Computed values

According to AM05, orthorhombic Ag2In2GaSn3 (#21) (remark: doubtful: it includes the strain energy of another functional's geometry) has an energy of mixing from Ag2In3Sn3 and Ag2Ga3Sn3 in the C222 structure of 8.362 meV/atom.
At the r²SCAN+SOC level, Ag2InGa2Sn3 (C222) (remark: doubtful: the cell and its end members may not have kept one structure) shows an energy of mixing from Ag2In3Sn3 and Ag2Ga3Sn3 in the C222 structure of -1.613 meV/atom.